DFT results

With DD-PBE0 on HSE06 geometries, we obtain for a defect pair of a substitutional In impurity at the Ga site and a substitutional Li impurity at the Ga site (In_{Ga}–Li_{Ga}) in hexagonal GaN (charge -1, spin 1/2, about Cs symmetry, nucleus: In with 4 N at 2.08 to 2.13 Å, part of the defect, 5.05 Å from the atom with the most spin) an e²Qq/h of ¹¹⁵In of -110 MHz and a net unpaired spin inside the atomic Voronoi polyhedron of 0.002 electrons.

With PBEsol on HSE06 geometries, we obtain for Mo on In's site next to interstitial O in bixbyite In2O3 (space group Ia-3) (charge 0, spin 1/2, on the In site with 6 O at a mean 2.19 Å, about C1 symmetry, nucleus: In with 6 O at 2.13 to 2.31 Å, 3.31 Å from the atom with the most spin) an e²Qq/h of ¹¹⁵In of 181 MHz and a net unpaired spin inside the atomic Voronoi polyhedron of 0.010 electrons.

Calculations on a substitutional vanadium impurity at the Ga site in monoclinic InGaZnO₄ (space group P2/m) (Ga and Zn ordered in rows, charge 0, spin 1, about Cs symmetry, nucleus: In with 6 O at 2.15 to 2.21 Å, 3.63 Å from the atom with the most spin, mean of 2 alike) with PBEsol on HSE06 geometries yield an e²Qq/h of ¹¹⁵In of 145 MHz and a net unpaired spin inside the atomic Voronoi polyhedron of 0.005 electrons.

Calculations on substitutional In (In_{C}) in cubic diamond (C) (charge 0, spin 1/2, about C3v symmetry, nucleus: In with 12 C at 1.89 to 2.61 Å, part of the defect, 1.95 Å from the atom with the most spin) with PBEsol on HSE06 geometries yield an e²Qq/h of ¹¹⁵In of 706 MHz and a net unpaired spin inside the atomic Voronoi polyhedron of 0.076 electrons.

Calculations on a defect pair of a substitutional In impurity at the Zn site and a substitutional N impurity at the O site (In_{Zn}–N_{O}) in wurtzite ZnO (charge +1, spin 1/2, about C1 symmetry, nucleus: In with 3 O at 2.05 to 2.07 Å and 1 N at 2.07 Å, part of the defect, 2.07 Å from the atom with the most spin) with PBEsol on HSE06 geometries yield an e²Qq/h of ¹¹⁵In of -165 MHz and a net unpaired spin inside the atomic Voronoi polyhedron of -0.002 electrons.

Calculations on a substitutional In impurity at the Hf site (In_{Hf}) in polar orthorhombic HfO₂ (space group Pca2₁) (charge -2, spin 1/2, about C1 symmetry, nucleus: In with 5 O at 2.15 to 2.41 Å, part of the defect and with the most spin) with HSE06 (remark: this charge is never the stable one; the electron may be partly the host's own) yield an e²Qq/h of ¹¹⁵In of -110 MHz, an EFG asymmetry parameter η of 0.33, a net unpaired spin inside the atomic Voronoi polyhedron of 0.430 electrons, a site-projected net spin of s character (PAW sphere) of 0.420 electrons, a PAW-sphere p spin population of the atom of 0.026 electrons and an integrated d spin density inside the atomic PAW sphere of 0.003 electrons.